Calculated properties

r²SCAN+rVV10 predicts that PdBrCl (P-1) has an atomic volume of 25 Å³/atom.